Tm₃Co₃Ni₄B₂ (R3m, No. 160) was studied in GGA-PBE, where its formation energy equals -0.51 eV/atom.
NaW₂O₆ (P4/m, No. 83) was studied in r²SCAN+U, where its formation energy equals -2.21 eV/atom.
Within r²SCAN+rVV10, TlMo₃Se₃ (P6₃/m, No. 176) is found to have a formation energy of -0.57 eV/atom.
Na₃Li₅F₈ (F222, No. 22) was studied in r²SCAN, where its formation energy equals -3.04 eV/atom.
Within r²SCAN, BaCrPa₂CN₄ (Immm, No. 71) is found to have a formation energy of -1.25 eV/atom.
Within GGA-PBEsol, Ti₂Sb (P6₃/mmc, No. 194) is found to have a formation energy of -0.42 eV/atom.
NaBrO4 (I41/a) was studied in r²SCAN, where its formation energy equals -0.33 eV/atom.
YMnGa (Amm2, No. 38) was studied in r²SCAN, where its formation energy equals -0.46 eV/atom.
Rb₂Zn(CO₃)₂ (R3̄m, No. 166) was studied in r²SCAN, where its formation energy equals -1.71 eV/atom.
GdBiCr₂O₆ (Pmc2₁, No. 26) was studied in r²SCAN, where its formation energy equals -2.50 eV/atom.
Within r²SCAN, BaFe(CO₃)₂ (R3̄, No. 148) is found to have a formation energy of -1.93 eV/atom.
Within r²SCAN, BeSc2S4 (Pnma) is found to have a formation energy of -1.89 eV/atom.